Computed values

crystal	symmetry	system	functional	remark	result
Ge	-	vanadium interstitial, net spin 3 μB at charge +2 and 4 μB at charge +1	HISS	such values missed their lab check	PL band width W(0 K) for electron capture by the +2 state 0.04 eV; spectral width of the emission at T = 0 K (h⁺ capture, initial q = +1) 0.04 eV
monoclinic HfO2	P2_1/c	B interstitial, net spin 0 μB at charge -1 and 1 μB at charge -2	HSE06 hybrid DFT	one charge is never the lowest (negative U); the host also self-traps holes; such values missed their lab check	spectral width of the emission at T = 0 K (h⁺ capture, initial q = -2) 0.55 eV
Si	-	substitutional Cu, net spin 1 μB at charge 0 and 0 μB at charge -1	HSE06 hybrid DFT	the spin is unsure; a lower electronic state was found; such values missed their lab check	spectral width of the emission at T = 0 K (h⁺ capture, initial q = -1) 0.09 eV
α-Al2O3	-	Sb substitutional on Al, net spin 1 μB at charge -1 and 0 μB at charge -2	r2SCAN meta-GGA	such values missed their lab check	spectral width of the emission at T = 0 K (h⁺ capture, initial q = -2) 0.67 eV
alpha-quartz SiO2	P3221	interstitial Pt, net spin 0 μB at charge +2 and 1 μB at charge +1	DD-r²SCAN	a lower electronic state was found; such values missed their lab check	PL band width W(0 K) for electron capture by the +2 state 0.66 eV; spectral width of the emission at T = 0 K (h⁺ capture, initial q = +1) 0.55 eV
gallium nitride GaN	-	Mo interstitial, net spin 2 μB at charge +4 and 3 μB at charge +3, in a metastable form at charge +4	r2SCAN meta-GGA	one charge would lose its carrier to a band; such values missed their lab check	PL band width W(0 K) for electron capture by the +4 state 0.43 eV
indium gallium zinc oxide InGaZnO4	P2/m	S substitutional on O, with its cations ordered, on the O site with 2 Ga + 2 Zn neighbours at a mean 1.99 Å, net spin 1 μB at charge +3 and 0 μB at charge +2, in a metastable form at charge +3	DD-r²SCAN	one charge is never the lowest (negative U); an unsure charge correction; such values missed their lab check	PL band width W(0 K) for electron capture by the +3 state 0.43 eV
monoclinic ZrO2	P2_1/c	Ru substitutional on Zr, net spin 1 μB at charge -1 and 0 μB at charge -2	r2SCAN meta-GGA	the host also self-traps holes; such values missed their lab check	spectral width of the emission at T = 0 K (h⁺ capture, initial q = -2) 0.49 eV